First-principles data

| formula | symmetry | case | method | remark | result |
|---|---|---|---|---|---|
| HfNbRuCu | Pmmm | - | BEEF-vdW | - | DOS near EF (about ±0.2 eV) 0.632 states/eV per atom; ⟨vF⟩ 4.431 10⁵ m/s |
| InP | P6̄m2 | - | DFT (PBEsol) | - | DOS near EF (about ±0.2 eV) 0.475 states/eV per atom; ⟨vF⟩ 8.695 10⁵ m/s; energy relative to zinc blende 346.3 meV/atom |
| Mo₄W₅ | P3̄m1 | +4.5% shear strain between [1-100] and [0001] | HSE06 hybrid DFT | - | DOS near EF (about ±0.2 eV) 0.370 states/eV per atom; stress in shear 7.765 GPa |
| Ba₂F₂OSe₂V₂ | I4/mmm | - | PBEsol+SOC | not the ground state; doubtful | DOS near EF (about ±0.2 eV) 0.589 states/eV per atom |
| bcc Na | - | -1.5% biaxial strain in the (111) plane | HSE06 hybrid DFT | - | DOS near EF (about ±0.2 eV) 0.401 states/eV per atom; ⟨vF⟩ 12.25 10⁵ m/s |
| rock-salt SSc | Fm3̄m | +3.6% uniaxial strain along [110] | AM05 | - | DOS near EF (about ±0.2 eV) 0.502 states/eV per atom; ⟨vF⟩ 7.358 10⁵ m/s; strain energy per atom 8.022 meV/atom; tension-positive uniaxial stress 4.084 GPa |
| ordered In₀.₅Ga₀.₅P₀.₅Sb₀.₅ | P3m1 | - | SCAN+rVV10 | - | DOS near EF (about ±0.2 eV) 0.145 states/eV per atom |
| As₃SSc₄ | Cmmm | - | DFT (PBEsol) | - | DOS near EF (about ±0.2 eV) 0.234 states/eV per atom |